Within HISS, the (100) surface of Zr2N2O [I4/mmm] (10.0 Å film) is found to have an E_vac − E_CBM of 1.89 eV.
Within HSE06 hybrid DFT, the (11-20) surface of HgZn3STe3 [P3m1] (8.5 Å film) is found to have a valence band maximum below the vacuum level of 5.71 eV.
A sheet of Ga2SeS [P2/m] (1 layer) was studied in HISS, where its E_vac − E_CBM equals 3.36 eV.
The (1 0 0) facet of SrRhSn [No. 129] (t_film = 9.0 Å) was studied in DFT (PBEsol), where its DOS near E_F (about ±0.2 eV) equals 0.567 states/eV per atom.
Within r2SCAN meta-GGA, a H(O) center (6-fold site) in Ba3SrNb2O9 [No. 164] (site fraction 1/18) is found to have an a-axis lattice constant of 5.994 Å, a c-axis length of 7.506 Å, a mean dopant-site bond length (CN = 2) of 2.231 Å and a per-atom volume change ΔV/V_0 of -0.592 %.
Ca2MnBr6 [No. 12] was studied in DFT-LDA, where its net magnetic moment μ equals 0.56 μ_B/atom.
Ni2CuAl3 [No. 123] was studied in r2SCAN meta-GGA, where its DOS near E_F (about ±0.4 eV) equals 0.288 states/eV per atom.
Fe substituting for Mn in LiMnPO4 [Cmcm] (1 in 4) was studied in r2SCAN meta-GGA (remark: not the ground state), where its net magnetic moment of the simulation cell (spin only) equals 19 Bohr magnetons and its largest single-site spin moment (m_max) equals 4.565 Bohr magnetons.
Cd substituting for Au in CaPdAuAg [I-4m2] (1 in 8) was studied in r2SCAN meta-GGA, where its a-axis lattice constant equals 4.216 Å, its c-axis length equals 8.472 Å, its mean dopant-site bond length (CN = 12) equals 3.002 Å and its per-atom volume change ΔV/V_0 equals 0.612 %.
Within r2SCAN meta-GGA, FeIn3 [No. 136] is found to have an average volume per atom of 20.9 Å3/atom.
A free-standing 2D crystal of Sb2SeTe2 [No. 11] (number of layers: 3) was studied in TASK, where its valence band maximum below the vacuum level equals 4.75 eV.
Within HSE06 hybrid DFT, ZrGe2N4 [Cc] (remark: doubtful: two programs disagree under PBEsol) is found to have a ΔH_f of -0.50 eV per atom.
A Sn(Sb) center (9-fold site) in BaPd6Sb4 [No. 187] (site fraction 1/12) was studied in DFT (PBEsol), where its DOS near E_F (about ±0.4 eV) equals 0.481 states/eV per atom.
An Al(Mg) center (site 2 of 4) in Ca3Mg7Ag4 [No. 12] (site fraction 1/21) was studied in DFT (PBEsol), where its DOS near E_F (about ±0.4 eV) equals 0.526 states/eV per atom.
Within PBEsol+DMFT, Co substituting for Si in Ir2Si [Pnma] (1 in 8) is found to have a largest lasting magnetic moment of any d shell in the paramagnetic regime of 1.062 Bohr magnetons and a largest instantaneous d-shell moment m_inst of 1.704 Bohr magnetons.
Within r²SCAN+SOC, the (1 1 0) facet of NbRu5Al4 [No. 123] (t_film = 8.6 Å) (remark: doubtful: it includes the strain energy of another functional's geometry) is found to have a surface energy per unit area of 2.43 J m-2.